First-principles data

According to r2SCAN+rVV10, the platinum(110) (Fm$\bar{3}$m)/silver gallium sulfide (101) (I$\bar{4}$2d) interface (remark: this method failed a lab check: work of separation) has a work of separation W$_{sep}$ of 2.06 J m⁻².